Computed values

## a parallel bilayer of CdI2-type ZnBr2 in AbC BcA stacking, sites lettered from the bottom, anions in capitals
HSE06 on r2SCAN+rVV10 geometries results
remark: not checked against measurements
VB maximum at 0.24 of the Γ-to-M segment (upper vacuum level set to zero): -7.776 eV
proportion of the valence-band-edge state localised in layer 1 from the bottom: 50 %
proportion of the valence-band-edge state localised in layer 2 from the bottom: 50 %
E_CBM at M w.r.t. the vacuum above the top surface: -3.165 eV
share of the CBM partial charge density in layer 1 from the bottom: 50 %
share of the CBM partial charge density in layer 2 from the bottom: 50 %

## gaseous SiMe2(NH2)2, name: diaminodimethylsilane
binary-encounter-Bethe (BEB) theory on G0W0 levels//ωB97X-D3(BJ) results
remark: this method missed its lab check
σ_max (total electron-impact ionization): 15.5 Å²

## perovskite-phase BaTiO3 with Bi occupying 1 of the Ba sites and Sc occupying 1 of the Ti sites in 8 formula units, stress-free R3m structure, one SQS configuration
r2SCAN+rVV10 results
remark: not checked against measurements
O contribution to the valence band maximum: 0.99
fractional contribution of titanium to the conduction band edge: 0.87
fractional contribution of oxygen to the conduction band edge: 0.11

## bare siloxane-terminated α-quartz SiO2(0001), reaction NH3 → NH2* + H* (dissociative adsorption), periodic cell with a 1.44 nm² cross section
rev-vdW-DF2//r2SCAN+rVV10 results
remark: not checked against measurements; another bond may react more easily; may be largely strain
E(product) − E(separated reactants): 1.62 eV

## V_O with added H near the a-La2O3/a-HfO2 interface, d_int = 0.5 Å (in a-HfO2, from interface #1)
HISS results
remark: one site in one model; shallow levels aren't counted; the passivant doesn't stay bonded at the defect; includes a wider rearrangement of the stack
thermodynamically stable charge state with E_F at the valence band maximum of amorphous La2O3: 3 e
stable charge state at the CBM of amorphous La2O3: -1 e

## β-Ga2O3 [C2/m], Tc on Ga's site, charge +2, spin 1, on the Ga site with 6 O at a mean 2.00 Å, about C1 symmetry, nucleus: Ga with 4 O at 1.82 to 1.87 Å, 3.39 Å from the atom with the most spin
PBEsol on HSE06 geometries results
⁶⁹Ga quadrupole coupling constant: 20.4 MHz
spin-up minus spin-down electron count in the atom's Voronoi cell: 0.009 electrons

## NH2/NH-terminated β-Si3N4(0001) (6.0 and 6.0 nm⁻², respectively), one impact of a neutral 25 eV Ar atom, incident along the normal, on a line that passes 1.55 Å from H 0.1 Å above the top and 0.40 Å from H 0.8 Å below the top, slab at 0 K
r2SCAN molecular dynamics results
remark: not checked against measurements; one trajectory, not a mean
kinetic energy E_k of Ar after scattering from the surface: 4.64 eV
E_out/E_in for reflected Ar: 18.6 %
θ_f (scattered Ar, from normal): 15 °
scattering angle θ of reflected argon (from the direction of incidence): 165 °

## intermediate of the gas-phase oxidative addition Rh(EtCp) + SiH2Cl2 → RhH(SiHCl2)(EtCp), on the triplet surface, with both reactant-side and product-side bonds
ωB97X-D3(BJ) results
Si–H distance (bond broken in the reaction): 1.88 Å
Mayer bond order of the reaction's scissile Si–H bond: 0.34
Rh-Si bond distance (bond that forms during the reaction): 2.29 Å
Rh–Si Mayer BO (bond made in the reaction): 0.87
Rh-H bond distance (bond that forms during the reaction): 1.61 Å
Rh–H Mayer BO (bond made in the reaction): 0.64